DFT results

formula, system, method, remark, core-electron binding energy shift ΔCEBE of In 3d from the In mean in the defect-free film [eV]
low-density a-InGaZnO4 (ρ = 5.24 g/cm³), "In atom (with a share of the trapped electrons; neighbours O at 2.27, 2.41 and 2.46 Å; nearest metal Ga at 3.30 Å; 2.51 Å from the defect) at interstitial H (charge -1; as a hydroxyl; nearest metals Zn at 2.5 Å, In at 2.5 Å, In at 2.6 Å, Zn at 2.6 Å and In at 3.6 Å)", HSE06 ΔSCF on r²SCAN geometries, "not checked against measurements; a learned potential made the glass; metals trap two of the electrons, and in HSE06 such forms are almost never as stable as charge +1; includes a lasting rearrangement of the glass; without the cell's charged background, about 0.2 eV higher per unit of positive charge", -0.26